Calculated properties

orthorhombic ordered SnSe₀.₅S₀.₅ (Pmc2₁, #26) / r2SCAN+rVV10 / shear modulus G: 21 GPa / elastic modulus: 51 GPa
cubic F₆InNaTl₂ (Fm-3m, #225) / r²SCAN / shear modulus G: 23 GPa / elastic modulus: 59 GPa
Ni2In-type GeMnNi / r²SCAN / shear modulus G: 67 GPa / elastic modulus: 173 GPa
tetragonal As₄Se₈Si (P-4, #81) / r2SCAN+rVV10 / shear modulus G: 9 GPa / elastic modulus: 22 GPa
orthorhombic CoFe₅Ga₂ (Pbam, #55) / r²SCAN / shear modulus G: 71 GPa / elastic modulus: 186 GPa
tetragonal H₄MgNb (P4/mmm, #123) / r²SCAN / shear modulus G: 54 GPa / elastic modulus: 138 GPa
Heusler Pd₂SnTm / r2SCAN+rVV10 / shear modulus G: 34.1 GPa / elastic modulus: 94 GPa
MgNi3Si2 (P63/mmc) / r²SCAN / shear modulus G: 73 GPa / elastic modulus: 186 GPa
monoclinic C₆Hf₅Ti (C2/m, #12) / r²SCAN / shear modulus G: 191 GPa / elastic modulus: 455 GPa
Fe4Al3 (P1) / r²SCAN / shear modulus G: 62 GPa / elastic modulus: 160 GPa
monoclinic Nb₂S (C2/m, #12) / r²SCAN / shear modulus G: 62 GPa / elastic modulus: 161 GPa
cubic CsPbBr3 (Pm-3m) / r²SCAN / shear modulus G: 9 GPa / elastic modulus: 24 GPa; vs experiment: CsPbBr3 (Pnma): Young's modulus 15.8 GPa